BCa3O3Sb (P63/mmc, #194) | HSE06 | computed smallest direct gap 3.22 eV | computed band gap in the presence of spin-orbit coupling 2.71 eV | calculated density 3.42 g/cm³ | energy relative to competing phases -43 meV/atom
Mo3N2 (C2/m) | HSE06 | computed E_g 0.0 eV
Al2Te3 (Cc) | the study of doping limits (r²SCAN, against HSE06's band edges) | n-type Fermi-level pinning position below the conduction band edge 0.28 eV | E_pin(p-type) − E_VBM -0.12 eV | higher of the two doping limits, each measured into the gap from its band edge 0.28 eV
F8Ni3Tl2 (C2/m, #12) | r²SCAN+U | computed smallest direct gap 4.18 eV
Cu2HgS3SeSi (Cm, #8) | r2SCAN | E_f -0.5 eV atom⁻¹
InRbTe2 (I4/mcm, #140) | G0W0 with spin-orbit coupling | computed E_g 2.1 eV
3R-copper indium oxide | HSE06 | computed smallest direct gap 2.64 eV | computed band gap in the presence of spin-orbit coupling 1.68 eV
LaO4Pd2 (I41/a, #88), no spin | r2SCAN | bulk modulus B 155 GPa